{"compound": "monoclinic Be2Li8O7Rb2", "space_group": "Cm", "method": "GGA-PBE", "ρ [g/cc]": 2.71, "formation energy ΔE_cp relative to the most competing phases [meV per atom]": 68, "cohesive energy [eV atom⁻¹]": 4.16}
{"compound": "GdCoNi3B", "space_group": "P6/mmm", "method": "r²SCAN", "ΔH_f [eV atom⁻¹]": -0.35}
{"compound": "tetragonal Ir3Ni2Os", "space_group": "P4/mmm", "system": "NM calculation", "method": "r²SCAN", "V/N [Å³ per atom]": 13.0}
{"compound": "SnI2", "space_group": "Pnma", "method": "r2SCAN+rVV10", "ρ [g/cc]": 5.34, "formation energy ΔE_cp relative to the most competing phases [meV per atom]": 6, "cohesive energy [eV atom⁻¹]": 2.64, "measured": "SnI2 (C2/m): density 5.21 g/cm³ (288 to 298 K), cohesive energy 168 kcal/mol (298 K)"}
{"compound": "tetragonal EuLi2Se4Si", "space_group": "I-42m", "method": "r²SCAN", "ΔH_f [eV atom⁻¹]": -1.37}
{"compound": "monoclinic Br6CsSb", "space_group": "C2/c", "method": "r2SCAN+rVV10", "ΔH_f [eV atom⁻¹]": -0.94}
{"compound": "tetragonal ClIRb", "space_group": "I4/mmm", "method": "GGA-PBE", "ρ [g/cc]": 2.45, "cohesive energy [eV atom⁻¹]": 2.46}
{"compound": "tetragonal Cl2O5Sc2Sr3", "space_group": "I4/mmm", "method": "DD-r2SCANH with spin-orbit coupling", "difference between the lowest direct and fundamental band gaps (E_dir − E_g) in DD-r2SCANH [eV]": 0.27}
{"compound": "triclinic Co2Cu2O11Y4", "space_group": "P1", "method": "the learned potential PET-OMATPES, at its own relaxed structure and not DFT's", "V_0 (MLIP-relaxed structure) [Å³ per atom]": 11.07, "MLIP formation energy (MLIP-relaxed structures) [eV atom⁻¹]": -2.456, "ΔE_MLIP vs. competing phases (all phases MLIP-relaxed) [meV per atom]": 104}
{"compound": "monoclinic CaCuS3Sc", "space_group": "P21/m", "method": "HSEsol", "theoretical minimum direct band gap [eV]": 2.53, "ρ [g/cc]": 3.38}
{"compound": "tetragonal Be4CCaN2", "space_group": "P4/mmm", "method": "HSE", "theoretical band gap [eV]": 2.22}
{"compound": "orthorhombic AsLiO3", "space_group": "Pnma", "method": "r2SCANh", "ΔH_f [eV atom⁻¹]": -1.67}
{"compound": "tetragonal F8OsSr", "space_group": "P-42m", "method": "r²SCAN", "theoretical band gap [eV]": 0.73}
{"compound": "hexagonal FeInO3", "space_group": "P63/mmc", "method": "r²SCAN", "theoretical minimum direct band gap [eV]": 1.33}
{"compound": "triclinic AlLiO8S2", "space_group": "P1", "method": "r²SCAN", "net magnetization [Bohr magnetons per atom]": 0.00}
{"compound": "monoclinic Ca3Sb2Se6Th3", "space_group": "C2", "method": "r²SCAN", "ρ [g/cc]": 6.77, "formation energy ΔE_cp relative to the most competing phases [meV per atom]": 119, "cohesive energy [eV atom⁻¹]": 4.97}